{"formula": "(10-11)-oriented Cr2MoO9Sr3 surface", "sg": "No. 164", "case": "terminated by a half layer of SrO, with CrO2, SrO and MoO2 beneath", "xc": "r2SCAN+U", "energy of filled surface states above the top of the valence band [eV]": 0.87, "directionally averaged tensile surface stress [N/m]": -0.4}
{"formula": "(001)-oriented FNaO4PY surface", "sg": "No. 12", "case": "terminated by a half layer of Na2O2, with PO beneath", "xc": "DFT-r2SCAN", "energy of filled surface states above the top of the valence band [eV]": 0.60, "onset of empty surface states below the bulk CB edge [eV]": 0.69, "directionally averaged tensile surface stress [N/m]": 1.9}
{"formula": "LaInTeO6", "sg": "P312", "case": "(0001) surface, ending in half a plane of La over 3 O", "xc": "DFT-r2SCAN", "energy of filled surface states above the top of the valence band [eV]": 0.34, "directionally averaged tensile surface stress [N/m]": -1.5}
{"formula": "(111)-oriented rock salt cadmium sulfide surface", "sg": "No. 225", "case": "terminated by a half layer of S, with Cd beneath", "xc": "DFT-r2SCAN", "energy of filled surface states above the top of the valence band [eV]": 0.58, "directionally averaged tensile surface stress [N/m]": -0.2}
{"formula": "K2CoCl4 (potassium tetrachlorocobaltate)", "sg": "No. 14", "case": "(100) facet, K-terminated, with Cl beneath", "xc": "r2SCAN+U+rVV10", "energy of filled surface states above the top of the valence band [eV]": 0.13, "directionally averaged tensile surface stress [N/m]": -0.1}
{"formula": "Bi3InS6", "sg": "Cmc21", "case": "(110) surface, ending in S over Bi", "xc": "r2SCAN+rVV10", "energy of filled surface states above the top of the valence band [eV]": 0.15, "directionally averaged tensile surface stress [N/m]": 0.1}
{"formula": "In2TeO6 (indium tellurate)", "sg": "No. 150", "case": "(10-10) facet, terminated by 2 O, with O beneath", "xc": "DFT-r2SCAN", "energy of filled surface states above the top of the valence band [eV]": 1.07, "directionally averaged tensile surface stress [N/m]": 1.4}
{"formula": "(011)-oriented NaO4TiY surface", "sg": "No. 57", "case": "terminated by 2 O, with Na2Y2Ti2O4 beneath", "xc": "DFT-r2SCAN", "energy of filled surface states above the top of the valence band [eV]": 0.14, "directionally averaged tensile surface stress [N/m]": 0.9}
{"formula": "(01-12)-oriented F6FeGa surface", "sg": "No. 148", "case": "terminated by a half layer of F, with 2 F, FeGa, 2 F and 2 F beneath", "xc": "r2SCAN+U", "energy of filled surface states above the top of the valence band [eV]": 1.05, "directionally averaged tensile surface stress [N/m]": 0.3}
{"formula": "(001)-oriented BaCuLaSe3 surface", "sg": "No. 62", "case": "Ba-terminated, with Se beneath", "xc": "r2SCAN+rVV10", "energy of filled surface states above the top of the valence band [eV]": 0.19, "directionally averaged tensile surface stress [N/m]": -0.6}
{"formula": "(001)-oriented scheelite-type hafnium silicate surface", "case": "terminated by 2 O, with HfSi beneath", "xc": "DFT-r2SCAN", "energy of filled surface states above the top of the valence band [eV]": 0.25, "directionally averaged tensile surface stress [N/m]": 4.1}
{"formula": "BaNiF6", "sg": "R-3m", "case": "(10-10) surface, ending in F (out of 3 F) over 2 F (out of 3 F) and BaNi", "xc": "r2SCAN+U", "energy of filled surface states above the top of the valence band [eV]": 0.37, "directionally averaged tensile surface stress [N/m]": 0.6}
{"formula": "(100)-oriented F2KNO surface", "sg": "No. 62", "case": "terminated by 2 F, with K beneath", "xc": "DFT-r2SCAN", "energy of filled surface states above the top of the valence band [eV]": 0.34, "onset of empty surface states below the bulk CB edge [eV]": 0.11, "directionally averaged tensile surface stress [N/m]": 0.1}
{"formula": "Mg2OSe", "sg": "Pmmn", "case": "(001) surface, ending in MgSe over O", "xc": "DFT-r2SCAN", "energy of filled surface states above the top of the valence band [eV]": 0.10, "onset of empty surface states below the bulk CB edge [eV]": 0.41, "directionally averaged tensile surface stress [N/m]": 2.1}
{"formula": "Ta2O5 (tantalum pentoxide)", "sg": "No. 55", "case": "(100) facet, O-terminated, with Ta beneath", "xc": "DFT-r2SCAN", "energy of filled surface states above the top of the valence band [eV]": 0.12, "directionally averaged tensile surface stress [N/m]": -1.1}
{"formula": "(010)-oriented LaMn2O5 surface", "sg": "No. 55", "case": "terminated by 2 O, with La beneath", "xc": "r2SCAN+U", "energy of filled surface states above the top of the valence band [eV]": 0.72, "onset of empty surface states below the bulk CB edge [eV]": 0.68, "directionally averaged tensile surface stress [N/m]": 1.1}
{"formula": "(010)-oriented BLaN2 surface", "sg": "No. 2", "case": "N-terminated, with N and La2B2N beneath", "xc": "DFT-r2SCAN", "energy of filled surface states above the top of the valence band [eV]": 0.50, "onset of empty surface states below the bulk CB edge [eV]": 0.12, "directionally averaged tensile surface stress [N/m]": -1.3}
{"formula": "SnP2O7 (tin(IV) pyrophosphate)", "sg": "No. 2", "case": "(1-10) facet, O-terminated, with O and PO beneath", "xc": "DFT-r2SCAN", "energy of filled surface states above the top of the valence band [eV]": 1.26, "onset of empty surface states below the bulk CB edge [eV]": 0.57, "directionally averaged tensile surface stress [N/m]": 1.3}
{"formula": "(010)-oriented Ca5Ga6O14 surface", "sg": "No. 36", "case": "terminated by 2 O (out of CaO2), with O, a half layer of Ga, Ca (out of CaO2) and 2 O beneath", "xc": "DFT-r2SCAN", "energy of filled surface states above the top of the valence band [eV]": 1.02, "onset of empty surface states below the bulk CB edge [eV]": 0.18, "directionally averaged tensile surface stress [N/m]": 0.5}
{"formula": "(10-1)-oriented As2Ba2O8Pd surface", "sg": "No. 12", "case": "O-terminated, with O beneath", "xc": "DFT-r2SCAN", "energy of filled surface states above the top of the valence band [eV]": 0.64, "onset of empty surface states below the bulk CB edge [eV]": 0.13, "directionally averaged tensile surface stress [N/m]": -0.2}
{"formula": "LaAlO3 (lanthanum aluminate)", "sg": "No. 74", "case": "(001) facet, terminated by a half layer of O, with O beneath", "xc": "DFT-r2SCAN", "energy of filled surface states above the top of the valence band [eV]": 0.28, "directionally averaged tensile surface stress [N/m]": 1.6}
{"formula": "(100)-oriented BiGeMnO5 surface", "sg": "No. 15", "case": "O-terminated, with O and BiMnGeO beneath", "xc": "r2SCAN+U", "energy of filled surface states above the top of the valence band [eV]": 0.15, "onset of empty surface states below the bulk CB edge [eV]": 0.19, "directionally averaged tensile surface stress [N/m]": 2.9}
{"formula": "(001)-oriented spinel Cu2GeO4 surface", "case": "terminated by a half layer of Cu, with 2 O beneath", "xc": "DFT-r2SCAN", "energy of filled surface states above the top of the valence band [eV]": 0.57, "directionally averaged tensile surface stress [N/m]": -1.0}
{"formula": "LaZnB5O10 (lanthanum zinc pentaborate)", "sg": "No. 14", "case": "(10-2) facet, LaO-terminated, with BO beneath", "xc": "DFT-r2SCAN", "energy of filled surface states above the top of the valence band [eV]": 0.24, "onset of empty surface states below the bulk CB edge [eV]": 0.44, "directionally averaged tensile surface stress [N/m]": 0.9}